First-principles data

Crystal & Symmetry & Case & Theory & Result \\
\hline
HfTiCrC3 & P-6m2 & - & r2SCAN & cell volume per atom 10.3 Å^3/atom \\
NbWReS6 & P21/m & - & r2SCAN & compression modulus 42 GPa \\
CrVON & Pmm2 & (100) surface & r2SCAN & electron work function 3.22 eV \\
TiWO$_4$ & P2$_1$/m, monoclinic & - & r2SCAN & calculated density 7.34 g/cm³; energy relative to competing phases 135 meV atom⁻¹; cohesive energy 6.58 eV per atom; DOS at E$_F$ 0.13 per eV per atom \\
Hg$_2$GeSe$_4$ & I$\bar{4}$2m, tetragonal & - & an optimally tuned hybrid (PBE-based, with a spin-orbit correction) & min. direct gap minus E$_g$ (optimally tuned hybrid DFT) 0.00 eV \\
Ni$_2$PdSn$_4$ & R$\bar{3}$m, rhombohedral & - & r2SCAN & calculated band gap E$_g$ 0.00 eV \\
Ge$_2$SeS & Pmc2$_1$, orthorhombic & - & r²SCAN+D4 & net magnetization 0.00 μ_B/atom \\
Cs$_2$TiO$_3$ & Cmce, orthorhombic & - & r²SCAN+U & calculated band gap E$_g$ 4.53 eV \\